{"formula": "Ag1 H6 Li1 Na1 Rh1", "sg": "P3m1, No. 156", "xc": "DFT-PBEsol", "hole effective mass (harmonic mean over directions) [m_0]": 0.734, "G_Hill [GPa]": 12.78, "Young's modulus (Voigt–Reuss–Hill average) [GPa]": 31.17, "highest phonon frequency at q = 0 for the cell used in the calculation [1/cm]": 1890, "Poisson's ratio (Voigt–Reuss–Hill average)": 0.220}